Computed values

1. In8Ga2Sn (C2/m): r2SCAN indium 5s occupation number per atom 1.3, occupied In 5s band center relative to the Fermi level -4.60 eV, indium 5p occupation number per atom 1.7, occupied In 5p band center relative to the Fermi level -3.71 eV, gallium 4s occupation number per atom 1.3, occupied Ga 4s band center relative to the Fermi level -5.50 eV
2. tetragonal Au₂FeRh (P4mm, #99): r2SCAN iron 3d occupation number per atom 6.5, occupied Fe 3d band center relative to the Fermi level -3.59 eV, rhodium 4d occupation number per atom 8.4, occupied Rh 4d band center relative to the Fermi level -2.48 eV, gold 5d occupation number per atom 9.7, occupied Au 5d band center relative to the Fermi level -4.47 eV
3. cubic AsBr₈Tl₅ (F4̄3m, #216): r²SCAN+rVV10 thallium 6s occupation number per atom 1.9, occupied Tl 6s band center relative to the valence band maximum -3.81 eV, thallium 6p occupation number per atom 0.8, arsenic 4s occupation number per atom 2.0, occupied As 4s band center relative to the valence band maximum -10.33 eV, arsenic 4p occupation number per atom 2.4
4. monoclinic CuMn₂O₅ (C2/c, #15): r²SCAN+U copper 3d occupation number per atom 9.2, occupied Cu 3d band center relative to the valence band maximum -3.28 eV, manganese 3d occupation number per atom 4.8, occupied Mn 3d band center relative to the valence band maximum -4.15 eV, oxygen 2p occupation number per atom 5.0, occupied O 2p band center relative to the valence band maximum -3.21 eV
5. LaMgCu2Zn2 (P-3m1): r2SCAN zinc 3d occupation number per atom 10, occupied Zn 3d band center relative to the Fermi level -7.40 eV
6. orthorhombic La₂MgNi₂ (Cmmm, #65): r2SCAN lanthanum 5d occupation number per atom 2.5, occupied La 5d band center relative to the Fermi level -1.89 eV, lanthanum 4f occupation number per atom 0.2, occupied La 4f band center relative to the Fermi level -1.44 eV, nickel 3d occupation number per atom 8.9, occupied Ni 3d band center relative to the Fermi level -1.77 eV
7. tetragonal AgCl₅Cs₂ (I4mm, #107): r²SCAN+rVV10 cesium 5p occupation number per atom 6.0, occupied Cs 5p band center relative to the valence band maximum -6.55 eV, silver 4d occupation number per atom 9.3, occupied Ag 4d band center relative to the valence band maximum -4.27 eV, chlorine 3p occupation number per atom 5.5, occupied Cl 3p band center relative to the valence band maximum -1.83 eV
8. triclinic C₁₅H₁₅NO₄ (P1̄, #2): r²SCAN+rVV10 carbon 2p occupation number per atom 2.7, occupied C 2p band center relative to the valence band maximum -5.82 eV, hydrogen 1s occupation number per atom 0.7, occupied H 1s band center relative to the valence band maximum -6.48 eV, oxygen 2p occupation number per atom 4.4, occupied O 2p band center relative to the valence band maximum -4.98 eV
9. hexagonal C₂InNb₄Sb (P6̄m2, #187): r2SCAN carbon 2p occupation number per atom 3.2, occupied C 2p band center relative to the Fermi level -4.68 eV, antimony 5s occupation number per atom 1.5, occupied Sb 5s band center relative to the Fermi level -10.36 eV, antimony 5p occupation number per atom 3.4, occupied Sb 5p band center relative to the Fermi level -4.14 eV
10. orthorhombic GaPd₂Y₂ (Immm, #71): r2SCAN gallium 4p occupation number per atom 2.5, occupied Ga 4p band center relative to the Fermi level -2.39 eV
11. tetragonal AgBaPdSb₂ (I4̄m2, #119): r²SCAN+rVV10 barium 5p occupation number per atom 6.0, occupied Ba 5p band center relative to the Fermi level -13.74 eV, palladium 4d occupation number per atom 9.5, occupied Pd 4d band center relative to the Fermi level -2.83 eV, silver 4d occupation number per atom 9.8, occupied Ag 4d band center relative to the Fermi level -5.31 eV
12. orthorhombic Ru₃Y₃Zn (Cmcm, #63): r2SCAN yttrium 4d occupation number per atom 2.0, occupied Y 4d band center relative to the Fermi level -2.10 eV, ruthenium 4d occupation number per atom 7.5, occupied Ru 4d band center relative to the Fermi level -2.23 eV, zinc 3d occupation number per atom 9.9, occupied Zn 3d band center relative to the Fermi level -7.10 eV
13. tetragonal Ba₂Bi₂OSr₂ (I4/mmm, #139): r²SCAN+rVV10 barium 5p occupation number per atom 6.0, occupied Ba 5p band center relative to the valence band maximum -13.60 eV, bismuth 6s occupation number per atom 1.8, occupied Bi 6s band center relative to the valence band maximum -9.66 eV, bismuth 6p occupation number per atom 4.9, occupied Bi 6p band center relative to the valence band maximum -1.14 eV
14. orthorhombic AsBBaS₄ (Pnma, #62): r²SCAN+rVV10 barium 5p occupation number per atom 6.0, occupied Ba 5p band center relative to the valence band maximum -11.91 eV, boron 2p occupation number per atom 2.3, arsenic 4s occupation number per atom 1.8, occupied As 4s band center relative to the valence band maximum -9.72 eV, arsenic 4p occupation number per atom 2.7
15. Mg14NiFeO16 (P4/mmm): r²SCAN+U nickel 3d occupation number per atom 8.2, occupied Ni 3d band center relative to the valence band maximum -3.90 eV, iron 3d occupation number per atom 6.2, occupied Fe 3d band center relative to the valence band maximum -3.36 eV, oxygen 2p occupation number per atom 5.5, occupied O 2p band center relative to the valence band maximum -3.84 eV
16. triclinic AsO₃Sr (P1, #1): r2SCAN arsenic 4s occupation number per atom 0.9, occupied As 4s band center relative to the valence band maximum -7.35 eV, arsenic 4p occupation number per atom 1.5, occupied As 4p band center relative to the valence band maximum -3.96 eV, oxygen 2p occupation number per atom 5.1, occupied O 2p band center relative to the valence band maximum -2.46 eV
17. orthorhombic NiRhZr₂ (Amm2, #38): r2SCAN zirconium 4d occupation number per atom 3.0, occupied Zr 4d band center relative to the Fermi level -2.34 eV, nickel 3d occupation number per atom 8.8, occupied Ni 3d band center relative to the Fermi level -2.11 eV, rhodium 4d occupation number per atom 8.3, occupied Rh 4d band center relative to the Fermi level -3.11 eV
18. C5H16N2O11S2U (P-1): r²SCAN+rVV10 nitrogen 2p occupation number per atom 3.5, occupied N 2p band center relative to the valence band maximum -7.08 eV, hydrogen 1s occupation number per atom 0.6, occupied H 1s band center relative to the valence band maximum -5.61 eV, uranium 6d occupation number per atom 1.7, occupied U 6d band center relative to the valence band maximum -3.77 eV
19. triclinic CaMoO₆Se (P1̄, #2): r2SCAN molybdenum 4d occupation number per atom 3.4, occupied Mo 4d band center relative to the valence band maximum -4.51 eV, selenium 4p occupation number per atom 2.1, occupied Se 4p band center relative to the valence band maximum -4.57 eV, oxygen 2p occupation number per atom 4.9, occupied O 2p band center relative to the valence band maximum -2.69 eV
20. KAg2LaCl6 (R3): r²SCAN+rVV10 potassium 3p occupation number per atom 6.0, occupied K 3p band center relative to the valence band maximum -12.57 eV, silver 4d occupation number per atom 9.9, occupied Ag 4d band center relative to the valence band maximum -1.99 eV, lanthanum 5d occupation number per atom 1.5, lanthanum 4f occupation number per atom 0.2
21. tetragonal Cr₂V (I4/mmm, #139): r2SCAN vanadium 3d occupation number per atom 3.9, occupied V 3d band center relative to the Fermi level -1.57 eV, chromium 3d occupation number per atom 5.1, occupied Cr 3d band center relative to the Fermi level -1.83 eV
22. tetragonal AuBa₂GeRh (P4/nmm, #129): r2SCAN barium 5p occupation number per atom 6.0, occupied Ba 5p band center relative to the Fermi level -14.22 eV, rhodium 4d occupation number per atom 8.4, occupied Rh 4d band center relative to the Fermi level -2.90 eV, gold 5d occupation number per atom 9.8, occupied Au 5d band center relative to the Fermi level -4.98 eV
23. rhombohedral MgSe₈Sr₃Y₃ (R3̄m, #166): r²SCAN+rVV10 yttrium 4d occupation number per atom 1.9, selenium 4p occupation number per atom 5.0, occupied Se 4p band center relative to the Fermi level -3.99 eV
24. InGa8 (I4/mmm): r2SCAN indium 5s occupation number per atom 1.1, occupied In 5s band center relative to the Fermi level -4.77 eV, indium 5p occupation number per atom 1.7, occupied In 5p band center relative to the Fermi level -4.57 eV, gallium 4s occupation number per atom 1.3, occupied Ga 4s band center relative to the Fermi level -5.11 eV
25. Au6GaSn (R-3): r2SCAN gold 5d occupation number per atom 9.7, occupied Au 5d band center relative to the Fermi level -4.83 eV, gallium 4s occupation number per atom 1.4, occupied Ga 4s band center relative to the Fermi level -7.05 eV, gallium 4p occupation number per atom 2.4, occupied Ga 4p band center relative to the Fermi level -4.42 eV
26. BaLa2Ru (Pmmn): r2SCAN barium 5p occupation number per atom 5.9, occupied Ba 5p band center relative to the Fermi level -14.58 eV, lanthanum 5d occupation number per atom 2.2, occupied La 5d band center relative to the Fermi level -1.71 eV, lanthanum 4f occupation number per atom 0.2, occupied La 4f band center relative to the Fermi level -1.82 eV
27. C10H8Cl2Cu2N2 (P-1): r²SCAN+rVV10 carbon 2p occupation number per atom 2.6, occupied C 2p band center relative to the valence band maximum -6.13 eV, chlorine 3p occupation number per atom 5.6, occupied Cl 3p band center relative to the valence band maximum -3.89 eV
28. monoclinic ClHgLaO₂ (P2₁/m, #11): r2SCAN lanthanum 5d occupation number per atom 1.1, occupied La 5d band center relative to the valence band maximum -2.25 eV, lanthanum 4f occupation number per atom 0.2, occupied La 4f band center relative to the valence band maximum -1.27 eV, mercury 5d occupation number per atom 9.7, occupied Hg 5d band center relative to the valence band maximum -5.58 eV
29. TiNb3 (Fm-3m): r2SCAN titanium 3d occupation number per atom 2.8, occupied Ti 3d band center relative to the Fermi level -1.26 eV, niobium 4d occupation number per atom 4.3, occupied Nb 4d band center relative to the Fermi level -1.64 eV
30. tetragonal CaGe₂Pd₇ (I4/mmm, #139): r2SCAN palladium 4d occupation number per atom 9.4, occupied Pd 4d band center relative to the Fermi level -2.99 eV, germanium 4s occupation number per atom 1.4, occupied Ge 4s band center relative to the Fermi level -9.55 eV, germanium 4p occupation number per atom 2.7, occupied Ge 4p band center relative to the Fermi level -4.26 eV
31. Ti4Ru3Al (Pmmm): r2SCAN titanium 3d occupation number per atom 2.8, occupied Ti 3d band center relative to the Fermi level -2.64 eV, ruthenium 4d occupation number per atom 7.4, occupied Ru 4d band center relative to the Fermi level -3.23 eV, aluminum 3p occupation number per atom 2.5, occupied Al 3p band center relative to the Fermi level -3.31 eV
32. monoclinic K₂N₄O₁₂Pd (P2₁/c, #14): r2SCAN oxygen 2p occupation number per atom 4.4, occupied O 2p band center relative to the valence band maximum -4.06 eV